Simulation summary

Crystal  Symmetry  Method  Result
LiEuO2  Pnma, orthorhombic  DFT (r2SCAN)  average Bader volume per Li atom 3.2 Å^3; average Bader volume per Eu atom 15.5 Å^3; average Bader volume per O atom 16.9 Å^3
KPaVO4  Imma  r2SCAN+U shifted to the HSE06 gap  static refractive index n(0) 1.96; ε_inf 3.86; n at 589 nm 2.05; static electronic birefringence 0.142; birefringence at 589 nm 0.171; direct absorption onset at α = 1 μm⁻¹ 2.73 eV
BaLa2Cr2O7  I4/mmm, tetragonal  r2SCAN+U  V/N 13 Å³/atom
CaAgZnGa2  I-4m2, tetragonal  DFT (r2SCAN)  calculated bandgap 0.0 eV